When a Cl atom (in Cl3Si; bonded to Si, and to La of the surface; one of 3 alike) of reacted SiCl4 (split into Cl3Si (on La and O) and Cl (on La)) on clean hexagonal La2O3(0001) (coverage 0.83 per nm²) is calculated with r2SCAN ΔSCF on r2SCAN+rVV10 geometries (remark: not checked against measurements; other products may be lower), the initial-state term of ΔEB(Cl 2p3/2) relative to Cl attached to Si in SiCl4 gas is -0.33 eV.

When a Cl atom (in Cl3Mo; bonded to Mo) of the adsorbed product of the step MoCl4* → MoCl3* + Cl* (earlier: MoCl5 dissociates at its bond to Cl) on uncovered (111) face of iridium (coverage 0.98 per nm²) is calculated with r2SCAN ΔSCF on r2SCAN+rVV10 geometries (remark: not checked against measurements; the product may have lower forms), the Cl 2p3/2 BE shift, initial-state part (adsorbate-free surface WF added, reference: Cl bonded to H in gas-phase HCl) is -0.59 eV.

When a Cl atom (bonded to Mo) of intact adsorbed MoO2Cl2 on bare (10-10) facet of hexagonal wurtzite ZnO (coverage 0.75 per nm²) is calculated with r2SCAN ΔSCF on r2SCAN+rVV10 geometries (remark: not checked against measurements; partly dissociated, with a bond stretched by over 18%; at best metastable, as a reacted form is lower), the initial-state term of ΔEB(Cl 2p3/2) relative to Cl attached to Mo in MoO2Cl2 gas is -0.92 eV.